Simulation summary

Formula	System	Functional	Remark	Result
Si(100)-(2×1) slab, one OH plus one H per dimer, every OH on the same row side	etch step (*Si)2(*SiH)Si(OH) + H2O(g) + H2O(g) → (*Si)2Si(OH)2 + *SiH2 + H2O(g) (H2O breaking the Si-Si dimer bond, with a second H2O as the proton's relay), 1.18 nm^2 surface supercell	r2SCAN+rVV10	not checked against measurements	co-adsorption energy of both molecules before reaction (negative if bound) -1.39 eV; energy of reaction between the separated reactants and the separated products -1.06 eV; final-state energy before desorption, relative to the separated reactants -1.40 eV; product desorption energy 0.34 eV
α-cristobalite SiO₂(101) surface with a single-silanol density of 4.9 nm⁻²	reaction O-H* + SiMe3Cl + NMe3 → O-SiMe3* + NMe3·HCl (first ligand exchange), periodic surface cell, 1.63 nm²	rev-vdW-DF2//r2SCAN+rVV10	not checked against measurements	co-adsorption energy of both molecules before reaction, negative if bound -1.39 eV; E(separated products) − E(separated reactants) -0.93 eV; energy of reaction from isolated reactants to isolated products, at the best site identified -0.99 eV; product-complex energy relative to the separated reactants (products adsorbed, not yet desorbed) -1.34 eV; desorption energy of the gaseous product 0.41 eV
OH-terminated a-InGaZnO₄, 6.9 OH/nm²	etch step *In + *OH + HF(g) + H2O(g) → *In-F + H2O(g) + H2O(g) (HF turning OH into H2O, with H2O as the proton's relay, with its F going to In), 1.16 nm^2 surface supercell	rev-vdW-DF2//r2SCAN+rVV10	not checked against measurements; one patch of a glass that a learned potential made; the surface is metastable, as it has a lower form	co-adsorption energy of both molecules before reaction (negative if bound) -1.67 eV; energy of reaction between the separated reactants and the separated products -0.45 eV; final-state energy before desorption, relative to the separated reactants -1.59 eV; energy to desorb both gaseous products 1.13 eV
a-HfO₂ with 6.7 F/nm²	etch step *HfF5 + *O + HF(g) + HF(g) → *HfF5-F + *O-H + HF(g) (HF splitting its H-F bond over HfF5 and O, with a second HF as the proton's relay), at a site where one Hf atom starts bonded to F at 1.89, F at 2.06, F at 2.09, F at 2.15, F at 2.16, O at 1.96 Å, 1.19 nm² cell	ωB97M-V//r2SCAN+rVV10	not checked against measurements; one patch of a glass that a learned potential made; one site of one small amorphous model; the surface is metastable, as it has a lower form	co-adsorption energy of both molecules before reaction (negative if bound) -1.39 eV; energy of reaction between the separated reactants and the separated products -0.58 eV; energy of reaction at the most favorable site found, from isolated reactants to desorbed products -0.88 eV; final-state energy before desorption, relative to the separated reactants -1.42 eV
amorphous Si3N4 with 4.3 NH2 and 4.3 NH per nm²	etch step (*N)3Si(NH2) + HF(g) + HF(g) → (*N)2SiF(NH2) + *NH + HF(g) (HF breaking the Si-N back bond, with a second HF as the proton's relay), reactant-state bonds at one Si centre: r(Si–N) = 1.73/1.73/1.79/1.79 Å, cell area = 1.16 nm²	HSE06-D3(BJ)//r2SCAN+rVV10	not checked against measurements; one patch of a glass that a learned potential made; one site of one small amorphous model; the surface is metastable, as it has a lower form	co-adsorption energy of both molecules before reaction (negative if bound) -1.67 eV; energy of reaction at the most favorable site found, from isolated reactants to desorbed products -1.99 eV
H-terminated Si₀.₅Ge₀.₅(100)-(2×1) with one H per dimer atom	etch step (*Ge)2(*GeH)Si(OH) + H2O(g) + H2O(g) → (*Ge)2Si(OH)2 + *GeH2 + H2O(g) (H2O breaking the Si-Ge dimer bond, with a second H2O as the proton's relay), reacting Si: initial d(Si-O) = 1.66 Å, d(Si-Ge) = 2.39, 2.39, 2.46 Å, 2.46 Å bond broken, 1.22 nm² supercell	HSE06-D3(BJ)//r2SCAN+rVV10 with a ωB97M-V cluster correction	not checked against measurements; one random arrangement of the alloy	co-adsorption energy of the two reactant molecules (negative if bound) -0.84 eV; net energy change from isolated reactants to isolated products -1.04 eV; adsorbed product complex energy with respect to the isolated reactants -1.24 eV; desorption energy of the gas-phase product 0.20 eV